First-principles data

Sr2Mg6Ge3 in P-62m
functional: r2SCAN meta-GGA
wavelength of the dip in R(λ): 650 nm
minimum reflectance of the dip: 45 %

Mg₂MoIr₅B₂ in P4/mbm, No. 127
functional: r2SCAN meta-GGA
wavelength of the dip in R(λ): 580 nm
minimum reflectance of the dip: 48 %

YCu₂Zn₃ in P6/mmm, No. 191
functional: r2SCAN meta-GGA
wavelength of the dip in R(λ): 430 nm
minimum reflectance of the dip: 32 %

Ni₂Zn₂Ga in C2/m, No. 12
functional: r2SCAN meta-GGA
wavelength of the dip in R(λ): 500 nm
minimum reflectance of the dip: 40 %

Sc4NSe3 in Cmmm
functional: r2SCAN meta-GGA
wavelength of the dip in R(λ): 390 nm
minimum reflectance of the dip: 22 %

Sc4PSe3 in I4/mmm
functional: r2SCAN meta-GGA
wavelength of the dip in R(λ): 550 nm
minimum reflectance of the dip: 12 %

Mg2Ag9In in P4/mmm
functional: r2SCAN meta-GGA
wavelength of the dip in R(λ): 460 nm
minimum reflectance of the dip: 59 %

Sc2GaSi2 in P4/mbm
functional: r2SCAN meta-GGA
wavelength of the dip in R(λ): 690 nm
minimum reflectance of the dip: 52 %

Sr₂NiCu₃Ge₄ in P4̄m2, No. 115
functional: r2SCAN meta-GGA
wavelength of the dip in R(λ): 450 nm
minimum reflectance of the dip: 35 %

Ba₂Ni₄Ga₃Sn in P4̄m2, No. 115
functional: r2SCAN meta-GGA
wavelength of the dip in R(λ): 450 nm
minimum reflectance of the dip: 43 %

TiTaTe₄ in P2/m, No. 10
functional: r²SCAN+rVV10
wavelength of the dip in R(λ): 590 nm
minimum reflectance of the dip: 27 %

GeNbS2 in P63/mmc
functional: r2SCAN meta-GGA
wavelength of the dip in R(λ): 510 nm
minimum reflectance of the dip: 39 %

ordered LaGa₀.₅Al₀.₅ in P4/mmm, No. 123
functional: r2SCAN meta-GGA
wavelength of the dip in R(λ): 600 nm
minimum reflectance of the dip: 56 %

Ca₅AuGa₄ in P4/mmm, No. 123
functional: r2SCAN meta-GGA
wavelength of the dip in R(λ): 460 nm
minimum reflectance of the dip: 47 %

LaZn2AsN in Cmcm
functional: r2SCAN meta-GGA
wavelength of the dip in R(λ): 560 nm
minimum reflectance of the dip: 37 %

Zr₃Ni₂RhZn₃ in P6̄2m, No. 189
functional: r2SCAN meta-GGA
wavelength of the dip in R(λ): 720 nm
minimum reflectance of the dip: 40 %

KYCuS3 in P21/m
functional: r²SCAN+rVV10
wavelength of the dip in R(λ): 510 nm
minimum reflectance of the dip: 9 %

Sc₅NiIn₄ in P4/mmm, No. 123
functional: r2SCAN meta-GGA
wavelength of the dip in R(λ): 650 nm
minimum reflectance of the dip: 44 %

Nb₆PtCu in Pm3̄, No. 200
functional: r2SCAN meta-GGA
wavelength of the dip in R(λ): 550 nm
minimum reflectance of the dip: 63 %

Mg3HfPd4 in I4/mmm
functional: r2SCAN meta-GGA
wavelength of the dip in R(λ): 430 nm
minimum reflectance of the dip: 38 %

Y₂VNi₉ in P4/mmm, No. 123
functional: r2SCAN meta-GGA
wavelength of the dip in R(λ): 700 nm
minimum reflectance of the dip: 56 %

CoPtSi₄ in R3̄m, No. 166
functional: r2SCAN meta-GGA
wavelength of the dip in R(λ): 610 nm
minimum reflectance of the dip: 34 %

ScRuIrGa in F4̄3m, No. 216
functional: r2SCAN meta-GGA
wavelength of the dip in R(λ): 460 nm
minimum reflectance of the dip: 34 %

YCoIrSi₂ in I4̄m2, No. 119
functional: r2SCAN meta-GGA
wavelength of the dip in R(λ): 520 nm
minimum reflectance of the dip: 38 %